r²SCAN run on monoclinic Ni6Rh2Zn (C2/m) finished: on-site magnetic moment m_Rh = 0.71 μB, on-site magnetic moment m_Zn = -0.03 μB
r²SCAN run on orthorhombic ZrIrB4 (Pbam) finished: electron occupation of the 4d subshell per zirconium atom = 2.8, Zr 4d-band center vs. EF (occupied states) = -4.42 eV, electron occupation of the 5d subshell per iridium atom = 7.6, Ir 5d-band center vs. EF (occupied states) = -4.82 eV, electron occupation of the 2p subshell per boron atom = 2.6, B 2p-band center vs. EF (occupied states) = -6.09 eV
r²SCAN run on InNbS2 (P63/mmc) finished: DOS at EF = 0.38 per eV per atom
r²SCAN run on tetragonal Sr3Mg2Zn (P4/mmm) finished: electron occupation of the 3d subshell per zinc atom = 10, Zn 3d-band center vs. EF (occupied states) = -7.12 eV
r²SCAN run on tetragonal La2PdGa7 (P4mm) finished: worst-axis resistivity scaling figure of merit ρ0 × λ = 57.8 ×10⁻¹⁶ Ω m²
HSE06 run on tetragonal Ba2BiTcO6 (I4/m) finished: theoretical band gap = 1.2 eV
r²SCAN+U+rVV10 run on MnPO3F·2H2O (P-1) finished: elastic constant C45 = 0.5 GPa, elastic constant C46 = -1.8 GPa, elastic constant C56 = 0.8 GPa
r²SCAN run on LaRuSbO (P4/nmm) finished: elastic constant C11 = 163 GPa, elastic constant C12 = 80.7 GPa, elastic constant C13 = 66.4 GPa, elastic constant C33 = 90.9 GPa, elastic constant C44 = 43.2 GPa, elastic constant C66 = 71.0 GPa
r²SCAN run on cubic MgNbRhZn (F-43m) finished: plasmonic quality factor −ε1/ε2 at 633 nm = 0.17, percentage of solar radiation absorbed by an opaque slab = 38 %, fraction of daylight transmitted by a 10-nm-thick film = 16 %, average interband ε₂ between 800 and 2500 nm = 33
r²SCAN run on monoclinic Ho2RhGe2 (C2/m) finished: ⟨q_Bader⟩(Ho) = 1.56 e, ⟨q_Bader⟩(Rh) = -1.20 e, ⟨q_Bader⟩(Ge) = -0.96 e
r²SCAN+rVV10 run on orthorhombic Tl5SeBr2F (Cmc21) finished: shortest Tl–F bond length = 2.45 Å, shortest Tl–Se bond length = 2.95 Å, shortest Tl–Br bond length = 3.20 Å
HSE06 run on tetragonal MnGaTaO6 (P42nm) finished: theoretical lowest direct bandgap = 2.56 eV, theoretical band gap with SOC = 2.56 eV